Computed values

4H-carborundum, carbon-carbon pair (C_i–C_i), 4H host, defect with charge 0 and Cs point-group symmetry by RPBE at r2SCAN's lattice => shortest C–C bond length at the defect 1.363 Å